DFT results

tetragonal TiRu3Al2 (P4/mmm), (101) surface, 11.4 Å thick film
functional: HISS
remark: doubtful: it includes the strain energy of another functional's geometry
surface energy: 2.9 J/m2

tetragonal WCo2Pt (I-4m2), (100) surface, 5.5 Å thick film
functional: EAM (force field)
surface energy: 2.3 J/m2